Calculated properties

Formula & Space group & System & Method & Remark & Result \\
\hline
Ag1 In1 Se1 Te1 & Cc, No. 9 & point defect H_i & HSE06 hybrid DFT & - & ε(+/0) − Ev 0.91 eV; Ec − ε(+/0) 0.01 eV \\
Cu13Ge3MoS16 & P-43n & (111) surface, ending in Cu13Ge3 over 16 S & r2SCAN meta-GGA & - & electron work function 4.71 eV \\
antiperovskite Ca3BiN & Pm-3m & (100) surface, ending in half a plane of Ca2N over CaBi & r2SCAN meta-GGA & - & unoccupied surface-state depth (Ec − Ess) 0.18 eV; average surface stress (fxx + fyy)/2 (positive in tension) 0.7 N/m \\
Ho5 Mg24 & I-43m, No. 217 & (211) facet, outermost layer 2 Mg, subsurface Ho2Mg2 & r2SCAN meta-GGA & - & electron work function 3.39 eV \\
LaPt2Si2 & P4/nmm & (001) surface, ending in La over Pt and, on the other side, ending in Si over 2 Pt & r2SCAN meta-GGA & - & mean specific surface energy 1.56 J/m2; isotropic part of the mean tensile surface stress 0.4 N/m \\
Mn1 O6 Sb1 V1 & Pbcn, No. 60 & (010) facet, outermost layer 2 O, subsurface Mn & r²SCAN+U & - & surface relaxation Δz of the outer O atoms (relative to the slab center, outward positive) 0.01 Å \\
scheelite lutetium niobate & I4_1/a, No. 88 & point defect H_i, in the growth that favours it most & r²SCAN with HSE06 band edges & - & E_form (EF at midgap) 0.91 eV \\
wurtzite-kesterite copper zinc silicon sulfide & - & point defect N_S, site 2a at 0.16 0.17 0.5 & r²SCAN with HSE06 band edges & further charges may be stable & E_ZPL (electron capture, initial charge 0) 2.34 eV; relaxation energy E_rel (electron capture, initial charge 0) 0.16 eV; mean phonon energy of the q → q − 1 electron-capture transition with q = 0 55 meV; HR factor S, lower limit (e⁻ capture, charge state 0) 2.9; classical ΔEb for nonradiative electron capture at charge 0 7.51 eV; PL band maximum ħω_max for radiative capture of a CBM electron in charge state 0 2.18 eV \\